DFT results

Calculations on the reaction HfCp(OMe)3 → Hf(C5H5)(OMe)2* + OMe* (HfCp(OMe)3 = (cyclopentadienyl)trimethoxohafnium) at a full inhibitor layer of acetic acid (bound by AcOH → C2H3O2* + ½ H2; 7.4 per nm²), less one molecule per cell, on bare W(110) surface (supercell area of 1.48 nm²) with r2SCAN+rVV10 (remark: not checked against measurements; from a constrained structure, not a true saddle; the inhibitors move aside, over an unknown barrier) yield a transition-state energy (relative to the separated reactants) of 3.04 eV, an activation barrier (from the adsorbed state) of 3.47 eV and a shift of the transition-state energy by the inhibitor (inhibited less uninhibited surface, each at its best site) of 6.34 eV.
Calculations on the reaction [C2H3O2]* + Hf(OtBu)4 → OtBu* + [C2H3O2]Hf(OtBu)3 (Hf(OtBu)4 = tetrakis(tert-butoxo)hafnium) at a full inhibitor layer of acetic acid (bound by AcOH + OH* → C2H3O2* + H2O; 3.4 per nm²) on amorphous SiO2 with 4.1 OH per nm² (1.45 nm² cell) with ωB97M-V//r2SCAN+rVV10 (remark: not checked against measurements; an unconfirmed saddle; one patch of a glass that a learned potential made; the slab has a lower form) yield a transition-state energy (relative to the separated reactants) of -0.36 eV and an activation barrier (from the adsorbed state) of 0.99 eV.
With RPBE//r2SCAN+rVV10, we obtain for the reaction C4H7O* + H2O → butanal + OH* at a full inhibitor layer of butanal (bound by butanal → C4H7O* + ½ H2; 3.8 per nm²) on bare Ru(0001) surface (supercell area of 1.57 nm²) (remark: r2SCAN+rVV10 missed its lab check on layers' densities and losses) a transition-state energy (relative to the separated reactants) of 1.05 eV, a reaction energy (from the separated reactants to the adsorbed products) of 0.82 eV, a reaction energy (from the separated reactants to the separated products) of -0.62 eV and a desorption energy of the gaseous product of -1.44 eV.
With rev-vdW-DF2//r2SCAN+rVV10, we obtain for the reaction N-H* + Ru(tmm)(CO)3 → N-Ru(CO)3(tmm·H)* (Ru(tmm)(CO)3 = tricarbonyl(trimethylenemethane)ruthenium) at a full inhibitor layer of 1,2,4-triazole (bound by triazole + NH2* → C2H2N3* + NH3; 3.4 per nm²), less one molecule per cell, on a-Si3N4 with 4.3 NH2/nm² and 4.3 NH/nm² (supercell area of 1.16 nm²) (remark: not checked against measurements; its edge-sharing tetrahedra may be unusually reactive; one patch of a glass that a learned potential made; the slab has a lower form) a transition-state energy (relative to the separated reactants) of 1.17 eV, an activation barrier (from the adsorbed state) of 1.86 eV, a shift of the transition-state energy by the inhibitor (inhibited less uninhibited surface, each at its best site) of 0.78 eV and a reaction energy (from the separated reactants to the adsorbed products) of 0.47 eV.
With r2SCAN+rVV10, we obtain for the reaction BuSH → SBu* + H* (by S-H scission; BuSH = butanethiol) on non-crystalline HfO2 with an areal fluorine density of 6.7 atoms nm⁻² (supercell area of 1.19 nm²) (remark: this method missed its lab check on barriers; one patch of a glass that a learned potential made; the slab has a lower form) a transition-state energy (relative to the separated reactants) of -0.56 eV.
With rev-vdW-DF2//r2SCAN+rVV10, we obtain for the reaction SiCl4(g) → SiCl3* + Cl* (dissociative adsorption) at two neighbouring atoms of a step's edge (bare Si and bare Si) on stepped 4H-SiC(000-1) surface with bilayer steps, H-terminated except at the reaction site (surface supercell of 2.62 nm²) (remark: r2SCAN+rVV10 missed its lab check on barriers; a spin crossing wasn't calculated; a structure isn't fully relaxed; its electronic state is in doubt) a transition-state energy (relative to the separated reactants) of -0.18 eV.